Calculated properties

## TiN(100) (clean surface), O atom (bonded to C and Si, and to Ti of the surface; O-C 1.43 Å, O-Si 1.70 Å, O-surface Ti 2.21 Å) of intact adsorbed Si(OEt)4, coverage 0.86 × 10¹⁴ cm⁻²
RPBE ΔSCF on r2SCAN+rVV10 geometries results
remark: its lab check passed, but had no case like this; the hole is probably overscreened in this small cell
core-level O 1s binding energy (from the Fermi level, calibrated to one measured line): 533.34 eV

## OH-terminated 4H-SiC(0001) (one OH per surface Si atom), surface O atom (bonded to Si, and to W of the adsorbate; 0.1 Å above the adsorbate-free surface's top heavy atom) beside the adsorbed product of the step O-H* + WF6 → O-WF5* + HF, coverage 1.02 × 10¹⁴ cm⁻²
r2SCAN ΔSCF on r2SCAN+rVV10 geometries results
remark: its lab check passed, but had no case like this; an idealized termination; the product may have lower forms
core-level O 1s binding energy (from the vacuum level of the adsorbate-free surface, calibrated to one measured line): 537.15 eV

## hydroxylated anatase TiO₂ (001) facet with 4.7 singly coordinated OH groups per nm², surface O atom (bonded to O and 2 Ti; 1.5 Å below the adsorbate-free surface's top heavy atom) beside reacted XeF2 (split into Xe (with no bond to the surface) and 2 × F (on Ti)), coverage 0.78 × 10¹⁴ cm⁻²
HSE06 ΔSCF on r2SCAN+rVV10 geometries results
remark: its lab check passed, but had no case like this; the real surface's full reconstruction is left out; other products may be lower
core-level O 1s binding energy (from the vacuum level of the adsorbate-free surface, calibrated to one measured line): 538.18 eV
core-level O 1s binding-energy shift (relative to the substrate's own line): 2.42 eV

## Ru(0001), with a quarter layer of O in hcp hollows (2×2), surface O atom (bonded to Ru, and to Si of the adsorbate; 0.8 Å above the adsorbate-free surface's top heavy atom) beside reacted SiH2(NHtBu)2 (split into C8H20N2Si (on O and Ru) and 2 × H (on Ru)), coverage 0.57 per nm²
PBEsol ΔSCF on r2SCAN+rVV10 geometries results
remark: its lab check passed, but had no case like this; other products may be lower
core-level O 1s binding energy (from the Fermi level, calibrated to one measured line): 529.46 eV

## m-HfO₂(010) between Pt(111) electrodes, O atom (bonded to 1 Si at 1.75 Å and 3 Hf at 2.17 to 2.35 Å; bonded to the added Si; 4.1 Å into the monoclinic HfO2(010) from the electrode's outer plane) at Si on Hf's site (3.2 Å into the monoclinic HfO2(010) from the electrode's outer plane) in a stack
r2SCAN ΔSCF results
remark: atoms' shifts narrowly missed their lab check; one small model of the interface; atoms move off their sites; the oxide's binding energies are probably too high
core-level O 1s binding energy (from the Fermi level, calibrated to one measured line): 531.35 eV

## monoclinic HfO₂(1̄11) hydroxylated to 2.3 bridged and 2.3 terminal OH groups/nm², surface O atom (bonded to H and Hf, and to Si of the adsorbate; donating an H bond to F; 0.2 Å above the adsorbate-free surface's top heavy atom) beside reacted SiMe3F (split into C3H9Si (on O) and F (on Hf)), coverage 0.76 × 10¹⁴ cm⁻²
r2SCAN ΔSCF on r2SCAN+rVV10 geometries results
remark: its lab check passed, but had no case like this; other products may be lower
core-level O 1s binding energy (from the vacuum level of the adsorbate-free surface, calibrated to one measured line): 537.70 eV
core-level O 1s binding-energy shift (relative to the substrate's own line): 2.50 eV
initial-state part of the O 1s shift (relative to the substrate's own line): 1.25 eV
final-state (screening) part of the O 1s shift (relative to the substrate's own line): 1.25 eV

## clean W(110), O atom (in C8H10O2Ru; bonded to C, and to W of the surface) of the adsorbed product of the step Ru(dmbd)(CO)3 → Ru(dmbd)(CO)2* + CO* (dmbd = 2,3-dimethylbutadiene), coverage 0.88 × 10¹⁴ cm⁻²
r2SCAN ΔSCF on r2SCAN+rVV10 geometries results
remark: its lab check passed, but had no case like this; the product may have lower forms
core-level O 1s binding energy (from the Fermi level, calibrated to one measured line): 530.66 eV

## hydroxylated α-Al₂O₃(0001) (15.3 bridging OH/nm²), surface O atom (bonded to 2 Al, and to Zr of the adsorbate; level with the adsorbate-free surface's top heavy atom; one of 3 alike) beside the adsorbed product of the step O-H* + (O)2ZrCl2* → (O)3ZrCl* + HCl (earlier: ZrCl4 binds at O-H and loses Cl as HCl, then the grafted group loses Cl as HCl to another O-H), coverage 0.73 × 10¹⁴ cm⁻²
HSE06 ΔSCF on r2SCAN+rVV10 geometries results
remark: its lab check passed, but had no case like this; the product may have lower forms
core-level O 1s binding energy (from the vacuum level of the adsorbate-free surface, calibrated to one measured line): 534.23 eV
core-level O 1s binding-energy shift (relative to the substrate's own line): 0.07 eV

## amorphous InGaZnO₄ with 6.9 OH groups/nm², surface O atom (bonded to Ga, and to Mo of the adsorbate; 0.6 Å below the adsorbate-free surface's top heavy atom) beside the adsorbed product of the step O-MoF5* + H2O → O-MoF4(OH)* + HF (earlier: MoF6 binds at O-H and loses F as HF), coverage 0.86 × 10¹⁴ cm⁻²
HSE06 ΔSCF on r2SCAN+rVV10 geometries results
remark: its lab check passed, but had no case like this; one small patch, and a learned potential made the glass; the surface is metastable, as it has a lower form; the product may have lower forms; less sure, as electrons probably drifted into a level that the hole pulls down
core-level O 1s binding energy (from the vacuum level of the adsorbate-free surface, calibrated to one measured line): 536.67 eV
core-level O 1s binding-energy shift (relative to the substrate's own line): 2.13 eV

## α-cristobalite SiO2(101) with 4.9 single silanols per nm², surface O atom (bonded to H and Si, and to Zr of the adsorbate; 0.1 Å above the adsorbate-free surface's top heavy atom) beside the adsorbed product of the step O-Zr(NMe2)3* + H → O-Zr(NMe2)2(NMeCH2)* + H2 (earlier: Zr(NMe2)4 binds at O-H and loses NMe2 as HNMe2), coverage 0.61 per nm²
r2SCAN ΔSCF on r2SCAN+rVV10 geometries results
remark: its lab check passed, but had no case like this; the product may have lower forms
core-level O 1s binding energy (from the vacuum level of the adsorbate-free surface, calibrated to one measured line): 538.99 eV
core-level O 1s binding-energy shift (relative to the substrate's own line): 1.01 eV
initial-state part of the O 1s shift (relative to the substrate's own line): 0.92 eV
final-state (screening) part of the O 1s shift (relative to the substrate's own line): 0.09 eV

## orthorhombic Hf0.5Zr0.5O2 between W(001) electrodes with 6.0 more O per nm², O atom (bonded to 2 W at 1.99 to 2.11 Å and 1 Hf at 2.04 Å; 2.9 Å from the defect's centre; 1.3 Å outside the electrode's outer plane that the polarization points away from) at N on O's site (1.3 Å outside the electrode's outer plane that the polarization points away from) in a stack
PBEsol ΔSCF on r2SCAN geometries results
remark: atoms' shifts narrowly missed their lab check; one small model of the interface; the stack has a lower, rebuilt form; the oxide's binding energies are probably too high
core-level O 1s binding energy (from the Fermi level, calibrated to one measured line): 530.35 eV

## hydroxylated hexagonal La₂O₃(0001) (10.0 OH/nm²), surface O atom (bonded to H and 2 La, and to Al of the adsorbate; 0.2 Å above the adsorbate-free surface's top heavy atom) beside the adsorbed product of the step O-H* + AlCl3 → O-AlCl2* + HCl, coverage 0.83 × 10¹⁴ cm⁻²
PBEsol ΔSCF on r2SCAN+rVV10 geometries results
remark: its lab check passed, but had no case like this; one of several forms of this termination; the surface is metastable, as it has a lower form; the product may have lower forms; a little less sure, as it converged slowly
core-level O 1s binding energy (from the vacuum level of the adsorbate-free surface, calibrated to one measured line): 535.77 eV

## hydroxyl-terminated wurtzite ZnO(0001) with bridging OH at a surface density of 5.6 nm⁻², surface O atom (bonded to H and 2 Zn; accepting an H bond from O; 0.2 Å above the adsorbate-free surface's top heavy atom; one of 2 alike) beside reacted AlCl3 (split into AlCl2 (on O and Zn) and Cl (on Zn)), coverage 0.92 × 10¹⁴ cm⁻²
PBEsol ΔSCF on r2SCAN+rVV10 geometries results
remark: its lab check passed, but had no case like this; the slab has an unscreened polarization field; the slab's own field lowers the top's lines by roughly 0.2 eV against the substrate's; other products may be lower
core-level O 1s binding energy (from the vacuum level of the adsorbate-free surface, calibrated to one measured line): 534.48 eV
core-level O 1s binding-energy shift (relative to the substrate's own line): 0.95 eV

## Ir(111), with a quarter layer of O in fcc hollows (2×2), O atom (bonded to C, and to 2 Ir of the surface) of intact adsorbed HCHO, coverage 0.98 per nm²
r2SCAN ΔSCF on r2SCAN+rVV10 geometries results
remark: at best metastable, as a reacted form is lower
core-level O 1s binding energy (from the Fermi level, calibrated to one measured line): 530.46 eV

## OH-terminated bixbyite In₂O₃(111) with a bridging OH density of 3.4 nm⁻², surface O atom (bonded to H and In, and to Zn of the adsorbate; 0.8 Å above the adsorbate-free surface's top heavy atom) beside the adsorbed product of the step O-ZnEt* + H2O → O-Zn(OH)* + C2H6 (earlier: ZnEt2 binds at O-H and loses Et as C2H6), coverage 0.56 × 10¹⁴ cm⁻²
HSE06 ΔSCF on r2SCAN+rVV10 geometries results
remark: its lab check passed, but had no case like this; the product may have lower forms
core-level O 1s binding energy (from the vacuum level of the adsorbate-free surface, calibrated to one measured line): 536.19 eV
core-level O 1s binding-energy shift (relative to the substrate's own line): 2.37 eV

## TaN(001)/a-Al₂O₃/TaN(001) stack with 4.8 extra O atoms per nm², O atom (bonded to 3 Al at 1.75 to 1.84 Å; 2.8 Å from the defect's centre; 3.6 Å into the amorphous Al2O3 from the electrode's outer plane) at interstitial O (2.0 Å into the amorphous Al2O3 from the electrode's outer plane) in a stack
PBEsol ΔSCF on r2SCAN geometries results
remark: atoms' shifts narrowly missed their lab check; one small model of the interface; the stack has a lower, rebuilt form; includes a wider rearrangement of the stack; atoms move off their sites; the oxide's binding energies are probably too high
core-level O 1s binding energy (from the Fermi level, calibrated to one measured line): 531.23 eV